KInP<sub>2</sub>Te<sub>7</sub> (C2, #5) | PBEsol | formation energy from the elements: -0.05 eV/atom
RuIrCo (P3m1) | PBEsol | unit-cell parameter a: 2.642 Å | unit-cell parameter c: 6.326 Å | theoretical density: 15.29 g/cm³ | mean nearest-neighbour distance: 2.555 Å | smallest first-neighbour distance of cobalt: 2.536 Å | first-shell Co bond distance (max.): 2.642 Å
SnSiO<sub>4</sub> (Cmmm, #65) | r2SCAN | calculated smallest valence-to-conduction band gap at the same k-point: 3.142 eV
In<sub>2</sub>NAs (P3m1, #156), biaxially strained by -1% in the (0001) plane | PBE | average volume per atom: 22.0 Å³/atom
ScInN<sub>2</sub> (R-3m, #166) | revPBE (remark: doubtful: it includes the strain energy of another functional's geometry) | formation energy from the elements: -0.63 eV/atom
B-Nb2O5 (C2/c) | mBJ | hole effective mass (harmonic mean over directions): 5.046 m0
Hf<sub>2</sub>ZrTiO<sub>8</sub> (P2, #3), (001) plane strained biaxially by +2%, remaining dimensions unchanged | PET-MAD-S 1.6 (machine-learned potential) | energy relative to the unstrained structure: 14.36 meV/atom | average in-plane stress (tensile positive): 8.225 GPa
CdIn<sub>2</sub>SnO<sub>6</sub> (P-6m2, #187) | r²SCAN+rVV10 | electronic density of states near the Fermi level (within about 0.2 eV): 0.087 states/eV per atom
SnHfO4 (Cmmm) | MACE-MPA-0 (machine-learned potential) | B<sub>0</sub>: 187 GPa
cubic Laves phase CaPd<sub>2</sub>, under an applied pressure of 1.5 GPa | r2SCAN | electronic density of states near the Fermi level (within about 0.2 eV): 0.497 states/eV per atom
TaWCo3Cu (R3m) | EAM (force field) | B<sub>0</sub>: 200 GPa
Ba2HfZrN4 (P4mm) | PBEsol | formation energy from the elements: -1.45 eV/atom
InGaS<sub>2</sub>, atomically thin sheet | PW91 (remark: doubtful) | ionisation energy: 6.45 eV
BaSrTi<sub>2</sub>O<sub>6</sub> (Fm-3m, #225) | LDA | average volume per atom: 11.9 Å³/atom
cubic perovskite CsHgF<sub>3</sub> (Pm-3m, #221), biaxially strained by -1.2% in the (001) plane | HSE06@PBE | calculated smallest valence-to-conduction band gap at the same k-point: 5.096 eV
VRhAl (P-62m, #189) | PBE | highest spin moment of any atom: 0.000 Bohr magnetons
Ca<sub>2</sub>AuGaO<sub>4</sub> (P4/mmm, #123) | MACE-MPA-0 (machine-learned potential) (remark: without LO-TO splitting) | maximum zone-center phonon frequency (no LO-TO splitting): 605 1/cm
CuAu-I GaAlAs<sub>2</sub>, biaxially strained by -0.5% in the (001) plane | PBE | calculated energy gap: 0.88 eV
Mg<sub>3</sub>GaAs (Pm-3m, #221) | RPBE | B<sub>0</sub>: 33 GPa
W<sub>3</sub>GeSi<sub>5</sub> (Imm2, #44), strained +2.25% in shear between [100] and [001] | PBE | electronic density of states near the Fermi level (within about 0.2 eV): 0.117 states/eV per atom | energy relative to the unstrained structure: 4.225 meV/atom | shear stress component: 4.282 GPa
Li8WO6 (R-3), -1.5% biaxial strain in the (0001) plane | MACE-MPA-0 (machine-learned potential) | average volume per atom: 8.9 Å³/atom
Ca<sub>2</sub>ZnN<sub>2</sub> (I4/mmm, #139), uniaxial [110] strain of +2.4% | r2SCAN | static ε<sub>r</sub>: 15.0
LiInBr<sub>2</sub>I<sub>2</sub> (P2/m, #10), biaxially strained by +1% in the (100) plane | HSE06@PBE | calculated energy gap: 2.30 eV
K<sub>2</sub>TaNbO<sub>6</sub> (P4mm, #99), biaxially strained by +1.6% in the (001) plane | PBE (remark: doubtful) | conduction-band effective mass: 0.42 m0